Crystal  Case  Theory  Remark  Result
CH3OH* → CH2OH* + H* on ethylbenzene-precovered Mo(321) (1.2 molecules/nm²)  1.67 nm² cell, PhEt: ethylbenzene  harmonic transition-state theory on optB88-vdW//rev-vdW-DF2  the same calculation in rev-vdW-DF2 missed its lab check on clean surfaces' barriers  log10 of the forward rate coefficient in s⁻¹ at 200 °C 6.1; log10 of the forward rate coefficient in s⁻¹ at 300 °C 7.2; log10 of the forward rate coefficient in s⁻¹ at 400 °C 7.9; base-10 logarithm of the per-site reverse rate constant in s⁻¹ at 300 °C and unit coverages 0.8
non-polar orthorhombic (Pbcn) Hf0.25Zr0.75O2 with Ti on 3.12% of the cation sites  stress-free, one quasi-random Zr24Hf7TiO64 cell  r2SCAN+rVV10  not checked against measurements  total energy difference with respect to the polar Pca2_1 polymorph 87.7 meV per formula unit
bare cubic TaN(100), distorted  In atom (bonded to 3 C, and to N of the surface) of intact adsorbed InMe3, coverage 0.65 per nm²  r2SCAN ΔSCF on r2SCAN+rVV10 geometries  its lab check passed, but had no case like this; the thin slab distorts; the surface is metastable, as it has a lower form; the slab is probably too thin, so it may be 0.4 eV off; its calibration, in a metal, may not carry over; at best metastable, as a reacted form is lower  binding energy of the In 3d5/2 photoemission line (zero at the Fermi level, calibrated using one measured line) 445.18 eV
4H-SiC  complex of P replacing C and a C monovacancy, 4H host, C1-symmetric defect of net charge -1  PBEsol at r2SCAN's lattice  the structure may be metastable in r2SCAN  average P–Si bond length over 3 bonds to the defect P 2.164 Å